Calculated properties

We ran band alignment in G0W0 (on r²SCAN's bands) on the (010) Cs₂NaAlAs₂ surface (Ibam) and found that its ionization energy (G0W0) is 2.41 eV and its depth of the G0W0 conduction band minimum below the vacuum level at the most stable surface is -0.12 eV.

We ran r²SCAN on BaO (P6₃/mmc) and found that its conduction-band density of states effective mass is 1.41 m_0, its hole density-of-states effective mass is 3.06 m_0, its smallest vertical gap to the next band up among states near the conduction band edge is 0.60 eV, its m*e along the lightest axis is 0.58 m_0, its electron effective mass in the heaviest direction is 0.65 m_0 and its energy separation between the CBM and the opposite-spin conduction band edge is 0.00 eV. Experimentally, BaO (phase not stated) has an electron mass of 0.59 m_e (600 K, Hall mobility).

We ran r²SCANh on Mg₁₁HfBeSi₁₁As₂₄ (P1) and found that its density ρ is 3.82 g/cm^3 and its energy relative to competing phases is 42 meV atom⁻¹.

We ran r²SCAN+rVV10 on the (110) Lu₃Pd surface (Pnma) and found that its γ_surf is 1.4 J/m².

We ran r²SCAN on Sc₅Zr₃N₈ (R-3m) and found that its net spin moment is 0.0 μB/atom.

When Cd₃Te₂Br₂ (P-4m2) is calculated with HSE, the calculated band gap is 1.9 eV.

When GeAs (I4₁/a) is calculated with r²SCAN, the atomic volume is 25 Å³/atom.

When CdSc₄Hf(AsO₄)₆ (Cm) is calculated with r²SCAN, the E_f is -2.3 eV per atom.

When Nb₁₂NiSi₅ (I422) is calculated with r²SCAN, the modulus of rigidity is 120 GPa and the Young's modulus is 300 GPa.

When layered hexagonal MgMoN₂ (start: r²SCAN) is calculated with GW (G₀W₀@r²SCAN), the calculated band gap is 1.3 eV.

We ran HSEsol on PbAl₂Se₂S₂ (Cccm) and found that its net spin moment is 0.0 μB/atom.

We ran r²SCAN on Y2ScPt2 (R-3) and found that its bulk modulus is 83 GPa.

When Co₃SeS (R3) is calculated with r²SCAN, the modulus of rigidity is 40 GPa and the Young's modulus is 102 GPa.

When CeZr₃C₂N₂ (P6₃mc) is calculated with r²SCAN (remark: the magnetic order is undecided), the net spin moment is 0.0 μB/atom.

When Hg₂Mo₃I₇Cl (P-1) is calculated with r²SCAN+rVV10, the modulus of rigidity is 4 GPa and the Young's modulus is 10 GPa.

When Hf₂Ge₂H (Amm2) is calculated with r²SCAN, the net spin moment is 0.0 μB/atom.

We ran r²SCAN on the (21-30) Be₂SiC₂ surface (P6₃cm) and found that its γ_surf is 2.5 J/m².

We ran RPBE on the (121) Mn₂Ga₃ surface (P4/m) and found that its hydrogen adsorption energy calculated with the RPBE functional is -0.08 eV, its E_ads of OH (RPBE) is -0.13 eV and its relative adsorption energy Ead(H) − Ead(OH) at the RPBE level is 0.04 eV.

When Cs₂SnS₃ (Cmcm) is calculated with HSE, the calculated band gap is 2.2 eV.

We ran HSE on Li₂SbF₅ (Cm) and found that its calculated direct gap Eg^dir is 6.80 eV.

We ran r²SCAN+rVV10, with faces that a learned potential relaxed and DFT didn't on Ta₃SbSe₆ (P6₃22) and found that its nanoparticle formation energy ΔEf at a size of 5 nm, using slab models relaxed only with a machine-learned interatomic potential is -0.642 eV per atom.

When CsY₆Au₁₄ (P4/mmm) is calculated with r²SCAN, the atomic volume is 23 Å³/atom.

We ran r²SCAN+rVV10 on Cs₂Mn₄Se₅ (I4/m) and found that its maximum local magnetic moment is 4.12 Bohr magnetons, its Js is 0.00 T and its lowest energy among non-FM spin configurations, referenced to FM is -271 meV per magnetic atom.

We ran r²SCAN on the (10-10) Al₅C₃N surface (P6₃mc) and found that its γ_surf is 1.6 J/m².